Computed values

With r2SCAN, we obtain for hexagonal cadmium monosulfide (P63/mmc) an average electron effective mass of 0.26 m0. Measurements on CdS (wurtzite, P63mc) find an electron mass of 0.21 m_e (300 K).
With r2SCAN+rVV10, we obtain for tetragonal CsInSe2 (I-42d) an average electron effective mass of 0.35 m0.
Calculations on cubic BaPb3S4 (Pm-3m) with r2SCAN+rVV10 yield an average electron effective mass of 0.20 m0.
With r2SCAN+D4, we obtain for orthorhombic Hg2AsI (Pmma) an average electron effective mass of 0.09 m0.
With r2SCAN+D4, we obtain for trigonal MoBTe3 (P-3m1) an average electron effective mass of 0.91 m0.
Calculations on ZnInPS (Pca21) with r2SCAN yield an average electron effective mass of 0.15 m0.
With r2SCAN+rVV10, we obtain for trigonal CsHgBrCl2 (P3221) an average electron effective mass of 0.55 m0.
Calculations on rhombohedral InCrO3 (R-3) with r2SCAN+U+rVV10 yield an average electron effective mass of 0.37 m0.
With r2SCAN+rVV10, we obtain for triclinic Pb2AuI7 (P-1) an average electron effective mass of 0.74 m0.
With r2SCAN+rVV10, we obtain for monoclinic K2PdI2Br4 (C2/m) an average electron effective mass of 0.14 m0.
Calculations on tetragonal InSn2Cl5 (I4/mcm) with r2SCAN yield an average electron effective mass of 0.65 m0.
With r2SCAN, we obtain for orthorhombic HfGeTe4 (Cmc21) an average electron effective mass of 0.35 m0.
With r2SCAN+rVV10, we obtain for trigonal HfSn2SeS5 (P3m1) an average electron effective mass of 0.55 m0.
Calculations on tetragonal Ca3PbSe4 (I4/mmm) with r2SCAN+rVV10 yield an average electron effective mass of 0.21 m0.
With r2SCAN, we obtain for CaZn2As2 (P-3m1) an average electron effective mass of 0.19 m0.
Calculations on thallium indium sulfide-III (P63/mmc) with r2SCAN yield an average electron effective mass of 0.32 m0.
Calculations on tetragonal CaAu2O4 (I41/a) with r2SCAN yield an average electron effective mass of 2.52 m0.
With r2SCAN, we obtain for monoclinic LiAlAs2O7 (C2) an average electron effective mass of 0.48 m0.
With r2SCAN+rVV10, we obtain for trigonal MnSbTe2I (P3m1) an average electron effective mass of 0.34 m0.
With r2SCAN+rVV10, we obtain for Ba2TiSnO6 (Fm-3m) an average electron effective mass of 3.58 m0.
Calculations on scheelite-type sodium rhenate(VII) with r2SCAN yield an average electron effective mass of 3.05 m0.
Calculations on monoclinic RbCrSnS4 (Pm) with r2SCAN+rVV10 yield an average electron effective mass of 0.69 m0.
With PBE, we obtain for KCuZrS3 (Cmcm) an average electron effective mass of 0.88 m0.
With r2SCAN, we obtain for rhombohedral Ca3GeN3 (R-3) an average electron effective mass of 0.88 m0.